- Y2SeS2 in Pnma: hybrid DFT (HSE06) theoretical least direct gap 1.45 eV
- Rb3(CO3)F in R-3c: the Bethe-Salpeter equation (on r2SCAN's bands) binding energy of the lowest singlet exciton by the Bethe-Salpeter equation 2.227 eV, separation of the lowest singlet from the first that isn't dark 1980 meV, height of the lowest singlet exciton above the lowest triplet 302.4 meV
- Bi3IrO7 in Cmcm: DFT (r2SCAN) (remark: the magnetic order is undecided) net moment 0.07 μB per atom
- h-BN: r2SCAN+rVV10 density 2.33 g/cm³, cohesive energy 6.96 eV/atom [experimental value: density 2.26 g/cm³ (hexagonal), cohesive energy 6.6 eV per atom (hexagonal)]
- Bi2O2(SO4) in C2/c, (10-1) face: DFT (r2SCAN) surface energy 0.43 J/m²
- lanthanum magnesium hydride LaMg2H7 in P41212, (102) face: DFT (r2SCAN) surface energy 0.64 J/m²
- RbFeSi2O6 in C2/c: r2SCAN+U density 4.09 g/cm³, energy above competing phases 80 meV/atom
- lithium magnesium hydride Li2MgH4 in Cmmm: hybrid DFT (HSE06) theoretical band gap 5.04 eV
- ordered Mg0.2Cd0.8S in I-4: r2SCAN+U volume 24.8 Å³ per atom
- K2B4O7 in P-1: DFT (r2SCAN) net moment 0.00 μB per atom
- LaAsS3 in Pna21: the RPA on the bulk modulus (on r2SCAN's orbitals) bulk modulus by the RPA 52.5 GPa
- Li2Ni(CO3)2 in P21/c: DFT (r2SCAN) (remark: the magnetic order is undecided) net moment 0.18 μB per atom
- manganese tin antimonide Mn4SnSb3 in P-6m2: DFT (r2SCAN) largest atomic moment 3.88 μB, magnetisation 0.98 T, size of the spin polarisation at Fermi level 12 %, lead of parallel spins over the best other order 21 meV per magnetic atom
- orthorhombic TiNiSi(013) surface, spin-paired calculation: DFT (r2SCAN) surface energy 2.47 J/m²
- double perovskite Mn2CrSbO6: r2SCAN+U density 5.92 g/cm³, energy above competing phases 31 meV/atom
- CaCu5-type YCu5: DFT (r2SCAN) energy of formation -0.19 eV per atom
- Fe5Ni2 intermetallic in C2/m: DFT (r2SCAN) shear modulus 80 GPa, Young's modulus 210 GPa
- wolframite NiWO4: DFT (r2SCAN) (remark: not an altermagnet) spin polarisation of a current along its best direction 0.00 %, largest altermagnetic splitting 0.00 eV, mean altermagnetic splitting 0.000 eV
- copper nickel oxide CuNi3O6 in P-1: DFT (r2SCAN) (remark: the magnetic order is undecided) net moment 0.10 μB per atom
- NbCu2 intermetallic in P6/mmm, (10-12) face: DFT (r2SCAN) surface energy 2.29 J/m²
- Mn3Ga4 in C2/m, (11-2) surface: DFT (r2SCAN) surface energy 1.04 J/m²
- arsenopyrite FeAsS: r2SCANh energy of formation -0.23 eV per atom
- neodymium cobalt boride NdCo12B6 in R-3m, (12-32) face: DFT (r2SCAN) surface energy 2.51 J/m²
- chalcopyrite MgSiP2 in I-42d: DFT (r2SCAN) change of the gap with temperature near 300 K at a fixed lattice, with r2SCAN's phonons -0.288 meV/K
- Ag2ZrTeO6(21-31) surface in R-3: DFT (r2SCAN) surface energy 1.13 J/m²
- AlAsO4·H2O in P-1: hybrid DFT (HSE06) theoretical band gap 5.82 eV
- NdTa2O6F(011) surface in Imma: DFT (r2SCAN) surface energy 1.02 J/m²
- Pt11In5 intermetallic in P2/m: the RPA on formation and cohesion (on r2SCAN's orbitals) (remark: from fcc In) formation energy by the RPA -0.486 eV per atom
- ZrCd7 intermetallic in Fm-3m, (110) face: DFT (r2SCAN) surface energy 0.84 J/m²
- La3RhPd intermetallic in R3: DFT (r2SCAN) net moment 0.00 μB per atom
- Y2Hf2O7 pyrochlore: hybrid DFT (HSE06) theoretical band gap 4.80 eV
- copper iron oxide Cu5FeO8 in P-1: r2SCAN+U energy of formation -0.73 eV per atom